Simulation summary

r2SCAN+rVV10 run on β-MgCl2(0001) slab in P-3m1 finished: surface energy = 0.1 J/m²
r2SCAN+rVV10 run on fcc Ca(111) slab finished: surface energy = 0.6 J/m²
DFT (r2SCAN) run on tantalum molybdenum nitride (Ta3Mo8N18) in Amm2, (102)-oriented surface finished: surface energy = 2.4 J/m²
DFT (r2SCAN) run on magnesium zinc gallium selenide (Mg8Zn3GaSe12) in Cm, (40-1)-oriented surface finished: surface energy = 0.4 J/m²
r2SCAN+rVV10 run on TlInS2 in C2/c, (001) surface finished: surface energy = 0.3 J/m²
DFT (r2SCAN) run on YB2C2(011) slab in Pbam finished: surface energy = 2.2 J/m²
DFT (r2SCAN) run on thorium gold hydride (ThAuH) in Cmcm, (130)-oriented surface finished: surface energy = 1.2 J/m²
DFT (r2SCAN) run on CaY7Si3O16(AsO4) in P1, (112)-oriented surface finished: surface energy = 1.2 J/m²
DFT (r2SCAN) run on Cu2RhGeSe4 in I-42m, (112) surface finished: surface energy = 0.4 J/m²
DFT (r2SCAN) run on magnesium cadmium tin telluride (Mg27Cd8SnTe36) in P-4m2, (100)-oriented surface finished: surface energy = 0.3 J/m²
r2SCAN+D4 run on BiV2Te3I in P3m1, (01-13) surface (remark: may be polar) finished: surface energy = 0.5 J/m²
DFT (r2SCAN) run on Y3Sb5O12(211) slab in I-43m finished: surface energy = 0.9 J/m²
DFT (r2SCAN) run on CuSiAsS in P3m1, (0001) surface (remark: may be polar) finished: surface energy = 0.5 J/m²
DFT (r2SCAN) run on Al2(CN2)3(01-12) slab in R-3c finished: surface energy = 0.5 J/m²
r2SCAN+rVV10 run on LiHg32Be6MoSe40 in P-4, (001) surface finished: surface energy = 0.4 J/m²
DFT (r2SCAN) run on Zr11Ge5O32(101) slab in P-4 finished: surface energy = 1.4 J/m²